Calculated properties

| Crystal | Space group | System | Method | Remark | Nearest-neighbor Zr-O distance (charge state +2) [angstrom] | Zr off-site displacement, q = +2 [angstrom] | Nearest-neighbor Zr-O distance (charge state 0) [angstrom] | Zr off-site displacement, q = 0 [angstrom] |
|---|---|---|---|---|---|---|---|---|
| Zn2SnO4 | P4122 | Zr on Sn's site | DD-RSH-CAM | this charge state isn't settled | 2.00 | 0.27 | 2.01 | 0.08 |